Simulation summary

crystal	symmetry	method	result
Au3 Pd4 Y1	Pmma	r2SCAN meta-GGA	elastic stiffness C44 46.2 GPa; elastic stiffness C55 27.4 GPa; elastic stiffness C66 48.3 GPa
Ga2 Ru1 Sc5	Pbam	r2SCAN meta-GGA	Sc 3d projected DOS at the Fermi level (states/eV per Sc atom) 0.64; Ru 4d projected DOS at the Fermi level (states/eV per Ru atom) 0.24; Ga 4s projected DOS at the Fermi level (states/eV per Ga atom) 0.014; Ga 4p projected DOS at the Fermi level (states/eV per Ga atom) 0.48
EuY3(PO4)4	Cm	r2SCAN meta-GGA	number of electrons in occupied 5d states per Eu atom 1.2; normalized first moment of the occupied Eu 5d projected density of states about the VBM -3.43 eV; number of electrons in occupied 4f states per Eu atom 6.1; normalized first moment of the occupied Eu 4f projected density of states about the VBM -0.74 eV; number of electrons in occupied 4d states per Y atom 1.1; normalized first moment of the occupied Y 4d projected density of states about the VBM -3.36 eV
Au4 Ga3 Sc1 Sr2	P-4m2	r2SCAN meta-GGA	Sr 4d projected DOS at the Fermi level (states/eV per Sr atom) 0.45; Sc 3d projected DOS at the Fermi level (states/eV per Sc atom) 0.84; Au 5d projected DOS at the Fermi level (states/eV per Au atom) 0.088; Ga 4s projected DOS at the Fermi level (states/eV per Ga atom) 0.047; Ga 4p projected DOS at the Fermi level (states/eV per Ga atom) 0.55
Ga1 P1 S2 Se2	P1	r²SCAN+rVV10 shifted to the HSE06 gap	energy at which direct absorption first reaches 1 per micrometre 3.36 eV; calculated onset–gap separation (E_onset − E_gap) 0.66 eV; energy at which direct absorption first reaches 10 per micrometre 3.77 eV; absorption coefficient at 589 nm from direct transitions 0.00 per μm; limiting efficiency of a 0.5-micrometre-thick solar cell based on the direct absorption spectrum 1.6 %
Gd2 H2 Sn1	I4/mmm	r2SCAN meta-GGA	lightness (L*) 73; CIE a* 4; CIELAB b* -5; CIELAB chroma C* 6
Ag3 Cr8 Mn1 S16	R3m	r2SCAN meta-GGA	μ_Mn 4.02 μB
Cu4 Ga3	R-3	r2SCAN meta-GGA	average volume per atom 13.0 Å3/atom
As2 Sr1 Zn2	I4/mmm	r2SCAN meta-GGA	electron effective mass mn* (density of states) 0.33 m_e; 300 K effective density of conduction-band states NC 4.8e+18 cm⁻³; splitting between the lowest and second-lowest conduction bands 0.75 eV; hole effective mass mp* 0.28 m_e; m*_DOS,h 0.57 m_e; valence band effective density of states Nv at room temperature 1.1e+19 cm⁻³
Ga4 Rh2 Sc3	C2/m	r2SCAN meta-GGA	elastic stiffness C11 180 GPa; elastic stiffness C12 66.9 GPa; elastic stiffness C13 81.1 GPa; elastic stiffness C22 207 GPa; elastic stiffness C23 106 GPa; elastic stiffness C33 161 GPa
KHgCoCl5	C2/c	r²SCAN+U+rVV10	number of electrons in occupied 3p states per Cl atom 5.6; normalized first moment of the occupied Cl 3p projected density of states about the VBM -1.88 eV
K1 Rb3 Te6 U2	C2/m	r²SCAN+rVV10	average volume per atom 39.8 Å3/atom
Ge6 La2 Zn3	Cmcm	r2SCAN meta-GGA	plasma energy 2.39 eV; √⟨v_F²⟩ 4.20 ×10⁵ m/s; bulk resistivity × electron mean free path 42.8 ×10⁻¹⁶ Ω m²; min. plasma freq. 1.35 eV; largest principal plasma frequency 2.84 eV; ρλ product along the best axis 33.0 ×10⁻¹⁶ Ω m²
Pb1 Pu1 Rb2 Se4	P2/m	r²SCAN+rVV10	enthalpy of formation -1.37 eV atom⁻¹
Mo1 O6 P1 Tl1	Fddd	r²SCAN shifted to the HSE06 gap	static refractive index n(0) 1.98; optical permittivity ε_opt 3.93; index of refraction n for 589 nm light 2.04; static electronic birefringence 0.116; birefringence at a wavelength of 589 nm 0.129; Abbe number Vd 22
Sc2FeCoGa4	Pm	r2SCAN meta-GGA	plasma energy 1.84 eV; √⟨v_F²⟩ 2.21 ×10⁵ m/s; bulk resistivity × electron mean free path 35.7 ×10⁻¹⁶ Ω m²; min. plasma freq. 1.16 eV; largest principal plasma frequency 2.69 eV; ρλ product along the best axis 17.5 ×10⁻¹⁶ Ω m²